Calculated properties

DFT (r2SCAN) predicts that H2 Hf1 Se2 (010) in C2/m, #12 (thickness t = 11.4 Å) has an electron affinity of 4.64 eV.
r2SCAN+rVV10 predicts that Au1 Br6 Cs2 Cu1 (100) in I4/mmm, #139 (thickness t = 15.1 Å) has an electron affinity of 5.04 eV.
DFT (LDA) gives Cs1 Nb1 Te4 Tl2 (100) in I-42m, #121 (thickness t = 12.3 Å) an electron affinity of 4.01 eV.
hybrid DFT (HSE06) gives the (001) surface of LuMoO4Cl in P-1 (13.0 Å film) an electron affinity of 5.18 eV.
r2SCAN+D3(BJ)-ATM gives the (100) surface of Rb2CdF2Cl2 in I4/mmm (11.4 Å film) an electron affinity of 2.01 eV.
HISS predicts that S1 Se2 Te2 Zn5 (010) in Cm, #8 (thickness t = 4.1 Å) has an electron affinity of 2.77 eV.
r2SCAN+D3(BJ) gives a 2D form of diindium pentatelluride(II) (2L) an electron affinity of 4.00 eV.
HSE06+D3 gives a sheet of AgGaP2S6 in C2 (2 layers) an electron affinity of 4.18 eV.
TPSS predicts that the (110) surface of Mg3BN3 in P4/mmm (6.5 Å film) has an electron affinity of 3.05 eV.
HSE06+D3 predicts that a 2D form of In2 Po5 in C2/m, #12 (2L) has an electron affinity of 3.78 eV.
hybrid DFT (HSE06) gives Ga1 In1 O6 W1 (100) in P-42_1m, #113 (thickness t = 7.0 Å) (remark: doubtful: the cells may differ in a second way, such as a distortion that only some of them made, so their differences needn't come from the stated change) an electron affinity of 4.72 eV.
HSE03 predicts that the (11-20) surface of GaAl2BP4 in P3m1 (5.5 Å film) has an electron affinity of 4.65 eV.
DFT (PBEsol) predicts that a film, in (010) orientation, of scandium aluminate (thickness: approx. 8 Å, indexing: ordered cell, substitution: In for outermost Sc) has an electron affinity of 4.11 eV.
BEEF-vdW predicts that a 2D form of Re2 Se1 Te3 in P-1, #2 (2L) has an electron affinity of 4.13 eV.
DFT (r2SCAN) gives the (110) surface of SrScCuSeTe2 in Cmcm (11.9 Å film) an electron affinity of 3.81 eV.
vdW-DF3-opt2 predicts that cadmium(II) oxide (101) in I4/m, #87 (thickness t = 10.4 Å) has an electron affinity of 5.11 eV.
DFT (r2SCAN) predicts that the (110) surface of Cs2NaCrF6 in Fm-3m (9.2 Å film) has an electron affinity of 2.33 eV.
hybrid DFT (HSE06) gives Al1 O4 W1 (110) in C2/m, #12 (thickness t = 14.5 Å) an electron affinity of 4.12 eV.
DFT (r2SCAN) predicts that a 2D form of H1 Rh1 S2 has an electron affinity of 4.85 eV.
HSEsol gives Ba1 Li2 Si1 Te4 (100) in I-42m, #121 (thickness t = 7.5 Å) an electron affinity of 3.71 eV.
HISS gives the (100) surface of BaH2TeO2F4 in Pmn21 (16.4 Å film) an electron affinity of 1.32 eV.
hybrid DFT (HSE06) predicts that Pb3 Se5 Sn2 (11-20) in R-3m, #166 (thickness t = 6.4 Å) has an electron affinity of 4.11 eV.
DFT (PBEsol) predicts that a film, in (010) orientation, of Cd1 Sb1 Tl1 (approx. thickness 10 Å, In instead of the outermost Tl) has an electron affinity of 4.01 eV.
DFT (r2SCAN) predicts that Cu2 Mg1 Se3 Si1 Te1 (010) in Cm, #8 (thickness t = 4.1 Å) has an electron affinity of 3.65 eV.
DFT (PBEsol) predicts that Al2 Ge2 O8 Sr1 (10-11) in P-3, #147 (thickness t = 11.9 Å) has an electron affinity of 4.04 eV.
hybrid DFT (HSE06) gives Cl6 Mg1 Rb1 Rh1 (11-20) in P312, #149 (thickness t = 6.2 Å) an electron affinity of 5.39 eV.
r2SCAN-L gives a 2D form of S1 Se5 Zr3 in P31m, #157 (2L) an electron affinity of 5.10 eV.
DFT (r2SCAN) gives As4 Ga4 S1 Zn1 (11-20) in R3m, #160 (thickness t = 7.9 Å) an electron affinity of 3.87 eV.
mTASK gives Al1 Ca2 O6 Ta1 (010) in P2_1/c, #14 (thickness t = 10.8 Å) an electron affinity of 1.00 eV.
DFT (r2SCAN) predicts that Ag1 Au1 K2 O4 (010) in Amm2, #38 (thickness t = 4.3 Å) has an electron affinity of 2.67 eV.
hybrid DFT (HSE06) gives Cd1 S1 Te2 Zn2 (100) in I-4m2, #119 (thickness t = 8.4 Å) an electron affinity of 3.62 eV.
HSE12 predicts that the (100) surface of Al6AsSb5 in C2 (6.4 Å film) has an electron affinity of 4.75 eV.